Simulation summary

HfZrO$_{4}$ (hafnium zirconate) (Pmmn) by HSE06@PBE → calculated band gap 6.27 eV
Ga$_{4}$SeS$_{3}$, two-dimensional crystal, +0.8% uniaxial strain in its plane, at right angles to a shortest lattice vector by HSE06@PBE (remark: doubtful) → ionization energy 6.60 eV